a-Se39As29Ge23Te9 | r2SCAN with HSE06's shift (remark: a learned potential made the glass; this method failed a lab check: Tauc gap, between like materials) | calculated band gap energy by the Tauc method 1.17 eV
a-Ta2O5-La2O3 (molar ratio 76:24) | r2SCAN with HSE06's shift (remark: a learned potential made the glass) | calculated band gap energy by the Tauc method 4.74 eV | index of refraction at 633 nm 2.104
amorphous Ge28As6Se46Te20 | r2SCAN with HSE06's shift (remark: a learned potential made the glass) | index of refraction at 1550 nm 2.953
amorphous Ga2O3/In2O3-doped ZnO (12 mol% Ga2O3 and 7.8 mol% In2O3) | r2SCAN (remark: a learned potential made the glass) | DC dielectric constant 12.7
a-As50Te41Sn9 | r2SCAN+rVV10 (remark: a learned potential made the glass) | density 5.420 g/cm³ | modulus of elasticity 22.9 GPa | average CN 2.71 | average distance between bonded atoms 2.672 angstrom | per-atom formation energy 0.0660 eV/atom
amorphous Zr70Mo15W15 alloy | r2SCAN (remark: a learned potential made the glass) | density 8.369 g/cm³ | average CN 12.5 | average distance between bonded atoms 3.115 angstrom | per-atom formation energy 0.162 eV/atom
a-B2O3-Al2O3 (molar ratio 52:48) | r2SCAN (remark: a learned potential made the glass) | DC dielectric constant 5.82
a-Te28S25Se25Ge22 | r2SCAN (remark: a learned potential made the glass) | DC dielectric constant 10.8